## Bi12GeO20(110) (I23) on top of Lu2O3(110) (Ia-3)
r2SCAN+rVV10 results
ideal work of separation: 1.37 J/m2
shortest nearest-neighbour distance across the interface: 2.15 Å
interface dipole: 0.833 eV

## RuO2(101) (P4_2/mnm) on top of Nd2O2Se(0001) (P-3m1)
r2SCAN+rVV10 results
shortest nearest-neighbour distance across the interface: 1.98 Å
interface dipole: 1.14 eV